First-principles data

At the DFT-r2SCAN level, V2CSn MAX phase (remark: without LO-TO splitting) shows a highest optical phonon frequency at Γ of 674 1/cm.
According to vdW-DF3-opt1, V5Mo2 (I4/mmm) (at 5 GPa) has a D(E) averaged from about 0.2 eV below to about 0.2 eV above E_F of 1.136 states/eV per atom.
At the DFT-PBEsol level, ScBaP (P4/nmm, #129) shows a D(E) averaged from about 0.4 eV below to about 0.4 eV above E_F of 1.042 states/eV per atom and a Γ-point frequency of the computational cell's topmost phonon branch of 318.7 1/cm.
According to DFT-r2SCAN, Cd5Be3S8 (R3m, #160) has a mass per unit volume of 4.170 g/cc, a mean nearest-neighbour (NN) spacing of 2.294 Å, an a-axis length of 3.861 Å, a cell parameter along the c axis of 78.27 Å and a mean bond length between the Be site and its 4 nearest neighbours of 2.248 Å.
According to DFT-PBEsol, AuFeMnC (P2/m, #10) has a volume per atom of 11.4 Å³/atom.
At the DFT-HSE06 level, double perovskite barium indium tantalate shows a theoretical E_gap of 5.94 eV.
According to rev-vdW-DF2, ZnHg4Se2Te3 (R3m, #160) has a volume per atom of 32.9 Å³/atom.
At the SevenNet-0 (machine-learned potential) level, Ni3Mo (P6_3/mmc, #194) shows a shear modulus (VRH average) of 59.33 GPa, a Young's modulus E in the Hill approximation of 162.7 GPa, a second-order elastic constant C11 of 298.7 GPa, a second-order elastic constant C12 of 186.9 GPa, a second-order elastic constant C13 of 146.6 GPa and a second-order elastic constant C33 of 335.6 GPa.